aluminum zirconium silicon oxynitride glass (Al₀.₇Zr₀.₂₄Si₀.₀₆O₀.₆₆N₀.₆₆)
functional: r2SCAN+rVV10
remark: a learned potential made the glass
density: 3.883 g/cm^3
Young's modulus (Y): 183 GPa
mean cationic coordination number ⟨CN⟩: 4.66
avg. bond length: 1.942 angstrom
ΔE_form: -2.30 eV atom⁻¹